Simulation summary

silicon (100) surface in the 2×1 reconstruction with one fluorine atom bonded to each dimer atom, surface Si atom (bonded to F and 2 Si, and to O of the adsorbate; 1.4 Å below the adsorbate-free surface's top heavy atom) beside reacted HCOOH (inserted into a surface Si-Si bond), adsorbed at a surface density of 0.85 × 10¹⁴ per cm²; r2SCAN on r2SCAN+rVV10 geometries (remark: other products may be lower); ground-state QTAIM charge of Si 1.61 e; Bader charge of Si with the core hole (hole charge included) 0.90 e